HSE06 gives O-vacancy defect near the interface between HfO2 and Ge(001) (3.5 Å into the amorphous HfO2 from interface 2, the lower (001) face of Ge against HfO2, at a site bonded to 3 Hf) (remark: one site in one model; shallow levels aren't counted; the defect moves or rebonds away from this site; a lower structure may be missing) a most stable defect charge state with the Fermi energy at the top of the germanium valence band of 2 e and a stable charge state at the Ge CBM of 0.00 e.